Compound; Space group; System; Functional; Result
In6AlGaS8; Amm2; -; HSE06@PBE; calculated bandgap 1.27 eV
intermetallic Fe₇Al₂Ga₂; P6̄m2, no. 187; -; DFT (PBE); calculated bandgap 0.00 eV
InGaPAs; Cm; -1.5% biaxial strain in the (001) plane; DFT (PBE); V/N 24.5 Å³/atom
K₅Cl₄I; P4/mmm, no. 123; -; DFT (PBE); conduction-band effective mass 0.44 m_e